DFT results

According to DFT (PBEsol), W replacing vanadium in cubic ZrV2O7 (space group Pa-3) (1 in every 8 substituted) (remark: doubtful) has a net spin moment of the cell of 0.251 μB and a largest spin moment on one atom of 0.115 μB. According to DFT (PBEsol), a neutral vacant In site (site 1 of 3) in In3AlAs2Sb2 (space group P1) (supercell of 32 atoms) (remark: doubtful) has a net spin moment of the cell of 0.000 μB and a largest spin moment on one atom of 0.000 μB. At the r2SCAN+D3(BJ) level, Sb replacing Se (site 4 of 4) in BeZn3Se4 (space group R3m) (1 in every 16 substituted) (remark: doubtful: the moment doesn't fit the electron count, so bands are partly filled on this k-mesh) shows a net spin moment of the cell of 0.778 μB and a largest spin moment on one atom of 0.158 μB. At the r2SCAN meta-GGA level, a neutral vacant Ga site (site 1 of 3) in Ga3Al3P4As2 (space group P3m1) (supercell of 48 atoms) (remark: doubtful: the moment doesn't fit the electron count, so bands are partly filled on this k-mesh) shows a net spin moment of the cell of 1.222 μB and a largest spin moment on one atom of 0.385 μB. According to DFT-LDA, Nb replacing Hf (site 2 of 3) in Hf3ZrS7Se (space group Pm) (1 in every 6 substituted) (remark: doubtful) has a net spin moment of the cell of 0.993 μB and a largest spin moment on one atom of 0.567 μB. According to vdW-DF-C09, Au substituting for Pt in CrPtPd6 (space group P4/mmm) (1 in 4) (remark: doubtful) has a net spin moment of the cell of 9.25 μB. At the DFT (PBEsol) level, Sb substituting for Se in wurtzite MgSe (space group P63mc) (1 in 24) shows a net spin moment of the cell of 1 μB and a largest spin moment on one atom of 0.320 μB. At the PBEsol+U level, Hf substituting for V in Ca3V2O8 (space group C2/m) (1 in 8) shows a net spin moment of the cell of 1 μB and a largest spin moment on one atom of 0.652 μB.